Calculated properties

V2P2O7 (space group C2/m, #12) / r2SCAN+U / total magnetic moment per atom: 0.00 μB/atom